Compound	System	Functional	Remark	Log10 of the net rate per site in s⁻¹, ignoring competing reactions (150 °C)	Log10 of the net rate per site in s⁻¹, ignoring competing reactions (250 °C)	Log10 of the net rate per site in s⁻¹, ignoring competing reactions (350 °C)	Log10 of the net rate per site in s⁻¹, ignoring competing reactions (450 °C)
hydroxylated monoclinic HfO2(-111), with 2.3 terminal OH and 2.3 bridging OH per nm²	reaction O-H* + Ru(tmm)(CO)3 → O-Ru(CO)3(tmm·H)* (Ru(tmm)(CO)3 = tricarbonyl(trimethylenemethane)ruthenium), 1.31 nm² cell, gas at 10 Pa	transition-state theory on HSE06-D3(BJ)//r²SCAN+rVV10	r2SCAN+rVV10 missed its lab check on sticking probabilities; a lower path may exist; includes a surface proton's move; the adsorbed and transition states count from slightly different forms of the surface; the product can fall back, so it assumes a further step that takes 1 s; the reference surface relaxed to a lower form; the surface rearranged as it relaxed; with estimated vibrations	-9.2	-10.3	-11.1	-11.6